Calculated properties

a-Ga-Zn-O (cation ratio Ga:Zn = 5:1), O atom (bonded to 3 Ga at 1.87 to 1.90 Å), no defects, quench #4 | HSE06 on r2SCAN geometries (remark: such values missed their lab check; a learned potential made the glass) | quadrupole coupling C_Q of ¹⁷O: 6.42 MHz
amorphous Hf2Si2O5N2, reaction Si-O + H2 → Si-H + H-O of one molecule with one Si-O bond, at one 1.64 Å bond picked for a low transition state, with the attacked Si bonded to 3 O and 1 N, and the leaving O to 1 Si and 2 Hf at angles of 90° and 138° to the bond | PBE0-D3(BJ) on r2SCAN+rVV10 geometries (remark: the same calculation in r2SCAN+rVV10 missed its lab check on reaction energies; a learned potential made the glass; other bonds change too; the search is unsure in glasses with a metal; the attacked bond doesn't fully break) | reaction energy (from the free gas and the empty glass, negative if favourable): 0.90 eV
cubic Ir (Fm-3m), substitutional antimony dopant | DFT-r2SCAN (remark: not checked against measurements) | solution energy (against bulk Sb): 1.18 eV
tetragonal ZrSiO4 (I4_1/amd), substitutional nitrogen on the oxygen site paired with substitutional phosphorus on the silicon site, charge -1, spin 1/2, about C1 symmetry, nucleus: Zr with 8 O at 2.20 to 2.32 Å, with the most spin | DD-PBE0 on HSE06 geometries (remark: hardly checked against measurements for such a metal; this charge is never the stable one; the orbital term is left out, and may be large; the isotropic part lacks core polarization) | axial ⁹¹Zr hyperfine coupling b (A∥ = a + 2b): 27.5 MHz
2×1 reconstruction of the clean Ge(001) surface, reaction InCl3(g) → InCl2* + Cl* (dissociative adsorption; the two halves go to neighbouring atoms of two dimers in one row) at whichever two nearby dimer atoms give the lowest path (bare Ge and bare Ge), surface cell area 2.56 nm² | r2SCAN+rVV10 | zero-point correction to the adsorption energy before reaction: 0.03 eV
initially bare W(110), after adding 7.1 Cl per nm², one impact of a neutral 25 eV Ar atom, incident along the normal, on a line that passes 1.48 Å from Cl 1.9 Å above the top and 0.57 Å from W at the top, slab at 0 K | DFT-r2SCAN (remark: not checked against measurements; one trajectory, not a mean) | lasting energy change (of the relaxed slab and whatever left it, at rest, over the untouched slab and the free projectile): 1.68 eV
O vacancy near the interface of SiO2 on Si3N4 (model 2), at a depth of 2.2 Å in amorphous SiO2 from interface 1, 2-fold coordinated by Si | DFT-HSE06 (remark: one site in one model) | net spin moment (charge state 0): 0.00 μB | shortest distance across the vacancy, Si-Si (charge state 0): 2.58 Å
α-Al2O3 (R-3c), substitutional lanthanum on the aluminum site paired with substitutional lanthanum on the aluminum site, lowest formation energy configuration for each q | DFT-HSE06 (remark: the supercell may bias an open shell's anisotropy; not checked against measurements) | change in formation energy at a hydrostatic volume change of -1.5% (charge -1, Fermi level at the valence band top): 941 meV | change in formation energy at -2% biaxial strain in the (001) plane (charge -1, Fermi level at the valence band top): 2465 meV | change in formation energy at -1% strain under uniaxial stress along [100] in the most favourable orientation (charge -1, Fermi level at the valence band top): 381 meV | change in formation energy at +1% strain under uniaxial stress along [100] in the most favourable orientation (charge -1, Fermi level at the valence band top): -506 meV
HfZrO4 (Pc), substitutional gallium on the hafnium site paired with substitutional lanthanum on the hafnium site, polar orthorhombic phase, Hf and Zr in alternate (001) planes, charge -2, atom: O with 2 Zr at 2.02 to 2.21 Å and 1 Hf at 2.06 Å, 2.9 Å from the defect | DFT-r2SCAN | Bader charge of O (ground state): -1.30 e | change in the Bader charge of O (from the perfect crystal): 0.05 e
hexagonal Os (P6_3/mmc), F–vacancy complex, F at a site neighboring 3 Os | DFT-r2SCAN | Bader charge of F: -0.64 e | Bader volume of F: 8.3 Å³
β-Si3N4, substitutional magnesium on the silicon site paired with oxygen in an interstitial position, charge -1, spin 1/2, about Cs symmetry, nucleus: N with 3 Si at 1.74 Å, 2.97 Å from the atom with the most spin | r2SCAN on HSE06 geometries | quadrupole coupling eQVzz/h of ¹⁴N: -2.36 MHz | net spin on the atom (in its Voronoi cell): 0.018 electrons
Mn-doped In2O3 (Ia-3, 9.5×10²⁰ cm⁻³, 3.12% of In sites substituted), periodically repeated neutral dopants, site with 6 O neighbors and point symmetry 2, r2SCAN lattice constants of the pristine host, no SOC | HSE06 on r2SCAN geometries (remark: not checked against measurements; another form is close in energy, and other methods may prefer it) | shift of the valence band edge on doping (aligned at the host's cores): 0.026 eV | spectral weight kept by the valence band edge: 94 % | share of the valence band edge on Mn: 1.5 % | spin splitting of the valence band edge (minority minus majority): 0.005 eV | shift of the conduction band edge on doping (aligned at the host's cores): 0.074 eV | spectral weight kept by the conduction band edge: 99 %
N on O's site with added F near the interface of amorphous Al2O3 on amorphous InGaZnO4, 2.5 Å into the amorphous InGaZnO4 from interface 1 | DFT-r2SCAN (remark: one site in one model; includes a wider rearrangement of the stack; its depth differs with its charge; not checked against measurements) | binding energy (positive if bound) relative to a free F atom (charge +3 before and after): 4.75 eV
monoclinic HfO2 (P21/c), F on O's site next to Mg on Hf's site, charge 0, spin 1/2, on the O site with 3 Hf at a mean 2.08 Å, about C1 symmetry, nucleus: Hf with 7 O at 2.04 to 2.23 Å, 2.23 Å from the atom with the most spin | r2SCAN on HSE06 geometries (remark: this charge is never the stable one) | net spin on the atom (in its Voronoi cell): -0.012 electrons
BAs:Te (F-43m, [Te] = 2.3×10²¹ cm⁻³, 6.25% of the As sublattice), periodically doped with neutral impurities, r2SCAN cell parameters from before doping, excluding SOC | TASK on r2SCAN geometries (remark: not checked against measurements) | Fermi level above the conduction band edge: 0.466 eV
LiNbO3-type LiTaO3, gold in an interstitial position | r2SCAN with HSE06 band edges (remark: a lower state may be missing; spin-orbit coupling matters here, and is left out; less sure for a partly filled d or f shell; an unsure finite-size correction; a charge may not be stable; the host's gap is unsure; the guest may have taken a host atom's site) | transition level above valence band (+4/+3): 2.02 eV | transition level below conduction band (+4/+3): 3.41 eV
a-In-Zn-O (cation ratio In:Zn = 2:1), O atom (bonded to 4 In; 2.40 Å from the defect) at interstitial H (charge +1; as a hydroxyl; nearest metals Zn at 2.3 Å, In at 2.6 Å, In at 2.7 Å, In at 2.8 Å and In at 3.0 Å) | HSE06 on r2SCAN geometries (remark: such values missed their lab check; a learned potential made the glass) | quadrupole coupling C_Q of ¹⁷O: 3.49 MHz
non-crystalline AlOF, ligand transfer F* + Zn(C2H5)2 → C2H5* + ZnF(C2H5), which hands C2H5 to a top Al atom (originally bonded to 4 F and 2 O), surface unit cell of 1.39 nm² | ωB97M-V//r2SCAN+rVV10 (remark: not checked against measurements; one site of one small amorphous model; the ligand ends on another atom; the starting site has a lower form) | reaction energy (from the most strongly bound state found to the separated products): 2.41 eV
the first intermediate in the aqueous cleavage of the Si-O bond of Si(OSiH3)2(OCH3)-OSiH3 (a cluster model of SiO2) by H3PO4, 3 further explicit waters, etchant at 1 mol/L, associative path; at this point: adduct | B3LYP-D4/C-PCM | Si-O distance (bond to the leaving group): 1.675 Å
hydroxylated monoclinic ZrO2(-111), with 4.5 bridging OH per nm², band of the Hf-O stretch of O bonded to Hf and three Zr (mixed with the Zr-O stretch of O bonded to Hf and three Zr; Zr-O stretch of O bonded to Hf and Zr; one mode per cell) at the reacting site before the step O-HfCl3* + H2O → O-HfCl2(OH)* + HCl (earlier: HfCl4 binds at O-H and loses Cl as HCl), 1.3 nm² cell | DFT-PBEsol (remark: not checked against measurements; less sure, as it couples to atoms that were held; rough, from few k-points) | infrared intensity (per cell, summed over both in-plane directions): 200 km/mol
orthorhombic Mo2C (Pbcn), substitutional zinc on the molybdenum site, element-rich limits at μi = μi(pure element) or where a vacancy formation energy reaches zero, other compounds neglected | PBEsol on r2SCAN geometries (remark: not checked against measurements) | solution energy (Mo-rich, Zn from bulk Zn): 1.73 eV | solution energy (C-rich, Zn from bulk Zn): 1.43 eV
reaction dmap* → CH3N(CH3)CH2C(CH3)O* + H* on Al/Cu-terminated θ-CuAl2(101), dmap: 1-dimethylamino-2-propoxide | rev-vdW-DF2 (remark: the barrier may be too low, as DFT didn't follow the whole path) | C-H distance in the transition state (breaking bond): 2.13 Å | magnitude of the transition state's imaginary frequency (rigid slab): 123 cm-1 | net Bader charge on the adsorbate in the transition state: -1.02 e | zero-point correction to the forward barrier: -0.21 eV
rhombohedral BaTiO3, substitutional nickel on the barium site, Δμi = 0 for all elements, relative to the elemental phases | rev-vdW-DF2 with HSE06 band edges (remark: not checked against measurements) | formation energy with Fermi level in mid gap: 7.15 eV | most stable charge with Fermi level in mid gap: 1 e
reaction of the OH⁻ anion with SiF3–NHCH3 (model compound for SiCN) that cleaves the Si–N linkage in water, extra explicit waters: 3, etchant: 1 M, mechanism: associative | LC-ωPBE-D3(BJ)/SMD//B3LYP-D4 (remark: this method missed its lab check; ωB97M-V's Si-N barriers are far below those from measured etch rates) | Gibbs energy barrier at 25 °C (largest rise from the reactants or any minimum reached first): 45.7 kJ/mol | log10 of the Eyring rate per bond in s⁻¹ (25 °C, 1 mol/L of etchant): 4.8
orthorhombic NiSi (Pnma), random distribution of Ir on the Ni sublattice, concentration 24% on the nickel sublattice, 12.0 per 100 sites overall, frozen ions, orientationally averaged | PBEsol + Kubo-Greenwood (remark: over 15% unsure, as the sampled cells differ) | residual resistivity: 77.8 μΩ cm | residual resistivity per defect concentration: 6.5 μΩ cm per % of sites
loss of one F atom from adsorbed AlClF to the surface, forming AlCl* and F*, on Al-terminated NiAl(100) | rev-vdW-DF2 | Al-F distance in the transition state (breaking bond): 2.91 Å | magnitude of the transition state's imaginary frequency (rigid slab): 68 cm-1 | net Bader charge on the adsorbate in the transition state: -1.20 e | zero-point correction to the forward barrier: -0.01 eV
monoclinic (P21/c) ZrO2 with Ce on 6.25% of the cation sites, clamped to the polar phase's (111) plane at +1% biaxial strain, in its own lowest orientation, one quasi-random Zr30Ce2O64 cell | HSE06 on r2SCAN+rVV10 geometries (remark: not checked against measurements) | highest filled level relative to the polar Pca21 film's (aligned at the anions): -0.18 eV | lowest empty level relative to the polar Pca21 film's (aligned at the anions): 0.15 eV
CdTe, substitutional arsenic on the tellurium site paired with substitutional chlorine on the tellurium site, charge 0, Cs symmetry, atom: the defect's Cl, with 3 Cd as neighbours | DFT-r2SCAN (remark: the structure may be metastable in r2SCAN) | single-atom (Einstein) wavenumber (stiffest axis, with all other atoms held): 128 cm-1 | single-atom (Einstein) wavenumber (middle axis, with all other atoms held): 123 cm-1 | single-atom (Einstein) wavenumber (softest axis, with all other atoms held): 89 cm-1 | single-atom (Einstein) wavenumber (stiffest axis, with all other atoms held, 64-site cell, one k-point): 127 cm-1
zinc-blende SiGe (F-43m), substitutional gold on the silicon site, an ordered alloy, charge 0, spin 1/2, about Cs symmetry, nucleus: Ge with 3 Si at 2.35 to 2.39 Å and 1 Au at 2.43 Å, 4.06 Å from the atom with the most spin | r2SCAN on HSE06 geometries (remark: not the lowest state that a search found; the ground state is unsure; sensitive to the k-mesh; rough, as it's sensitive to the k-mesh; the isotropic part lacks core polarization) | isotropic ⁷³Ge hyperfine coupling a: -8.79 MHz | axial ⁷³Ge hyperfine coupling b (A∥ = a + 2b): -2.96 MHz
AlN, substitutional hafnium on the aluminum site, net spin moment: 0 μB for charge +1, 1 μB for charge 0 | DD-r2SCAN | transition level above valence band (+1/0): 5.43 eV | transition level below conduction band (+1/0): 1.22 eV
reactant adduct in the vapor-phase protolysis step MoCl2F2 + HF → MoClF3 + HCl, spin triplet | ωB97X-D3(BJ) | entropy at 298 K and 1 bar relative to the separated reactants: -127.5 J/(mol K) | total Hirshfeld charge on the first reactant's atoms: -0.13 e | net spin population on the first reactant's atoms: 1.99
tetragonal GeO2, vanadium in an interstitial position, lowest-energy state along the hop path | DFT-r2SCAN (remark: not checked against measurements) | relaxation volume (charge +2, Fermi level at the valence band top): 18.9 Å³ | relaxation volume (charge +2, Fermi level at the conduction band bottom): 35.3 Å³